Computed values

Task: estimate the r2SCAN+U result for NaCuGaF₆ (C2/c, monoclinic).
Answer: magnetic moment 0.11 μB per atom

Q: What does r2SCAN+U give for ZnMnF₆ (R-3, rhombohedral)?
A: The magnetic moment is 0.38 μB per atom.
Experimentally, it has a saturation moment per atom of 0.359 μB (LiSbF6 type, 4.2 K, magnetization vs 1/H).

Task: estimate the r2SCAN+rVV10 result for C₆H₁₈Cl₂MnN₁₈O₄ (P3, trigonal).
Answer: magnetic moment 0.10 μB per atom

Q: What does r2SCAN+rVV10 give for Tl₄ScPu₃S₈ (R-3m, rhombohedral)?
A: The magnetic moment is 0.00 μB per atom.

Q: What does r2SCAN+U+rVV10 give for FeCr₂O₈(NO₂) (C2/m, monoclinic)?
A: The magnetic moment is 0.00 μB per atom.

Task: estimate the r2SCAN+U result for NiInGaO₄ (Imma, orthorhombic).
Answer: magnetic moment 0.00 μB per atom

Q: What does DFT (r2SCAN) give for EuScGe2O7 (C2)?
A: The magnetic moment is 0.55 μB per atom.

Task: estimate the DFT (r2SCAN) result for V₂Ni₃Pt (Pmm2, orthorhombic).
Answer: magnetic moment 0.00 μB per atom

Task: estimate the DFT (r2SCAN) result for Nb2Cr4Ge3C3 (C2/c).
Answer: magnetic moment 0.00 μB per atom

Q: What does DFT (r2SCAN) give for CaCoIr₂Ga₄ (R-3m, rhombohedral)?
A: The magnetic moment is 0.00 μB per atom.

Q: What does DFT (r2SCAN) give for Sr₃Ga₂SbO₉ (P-3m1, trigonal)?
A: The magnetic moment is 0.00 μB per atom.

Task: estimate the r2SCAN+U result for CsCr₂ZrO₈ (P-3m1, trigonal).
Answer: magnetic moment 0.08 μB per atom